r²SCAN predicts that MoPt in P4/nmm has a 300 K lattice-scattering resistivity in the basal plane of 10.33 uOhm cm, a phonon-limited resistivity along the c axis at 300 K of 24.74 uOhm cm, an electron-phonon coupling strength λ of 0.490 and an electron mean free path at 300 K of 8.115 nm.
r²SCAN predicts that HfPt$_{2}$Sc$_{2}$ in P$\bar{3}$m1 has a 300 K lattice-scattering resistivity in the basal plane of 28.62 uOhm cm, a phonon-limited resistivity along the c axis at 300 K of 49.37 uOhm cm, an electron-phonon coupling strength λ of 0.304 and an electron mean free path at 300 K of 7.711 nm.
PBEsol predicts that MgRu$_{2}$Ti in P4/mmm (constrained to the MgVRu$_{2}$ lattice) has a 300 K lattice-scattering resistivity in the basal plane of 14.13 uOhm cm, a phonon-limited resistivity along the c axis at 300 K of 18.51 uOhm cm, an electron-phonon coupling strength λ of 0.542 and an electron mean free path at 300 K of 5.290 nm.
r²SCAN gives Cu$_{4}$Ti$_{3}$Zr in P4mm (constrained to the ZrTi$_{3}$Au$_{4}$ lattice) a 300 K lattice-scattering resistivity in the basal plane of 36.16 uOhm cm, a phonon-limited resistivity along the c axis at 300 K of 65.78 uOhm cm and an electron mean free path at 300 K of 3.783 nm.
r²SCAN predicts that Cu<sub>4</sub>BP in #123 has a 300 K lattice-scattering resistivity in the basal plane of 7.720 uOhm cm, a phonon-limited resistivity along the c axis at 300 K of 10.26 uOhm cm, an electron-phonon coupling strength λ of 0.422 and an electron mean free path at 300 K of 8.998 nm.
r²SCAN gives Al$_{3}$AuCuNiZr$_{3}$ in P$\bar{6}$ a 300 K lattice-scattering resistivity in the basal plane of 139.3 uOhm cm, a phonon-limited resistivity along the c axis at 300 K of 39.28 uOhm cm, an electron-phonon coupling strength λ of 0.323 and an electron mean free path at 300 K of 4.652 nm.
PBEsol gives CaGe$_{2}$NiSi in I4mm (constrained to the CaPtSiGe$_{2}$ lattice) a 300 K lattice-scattering resistivity in the basal plane of 19.93 uOhm cm, a phonon-limited resistivity along the c axis at 300 K of 29.06 uOhm cm, an electron-phonon coupling strength λ of 0.481 and an electron mean free path at 300 K of 7.016 nm.
PBEsol predicts that Al$_{3}$IrNiRu in P3m1 (constrained to the RuCoNiAl$_{3}$ lattice) has a 300 K lattice-scattering resistivity in the basal plane of 7.453 uOhm cm, a phonon-limited resistivity along the c axis at 300 K of 7.011 uOhm cm, an electron-phonon coupling strength λ of 0.194 and an electron mean free path at 300 K of 30.96 nm.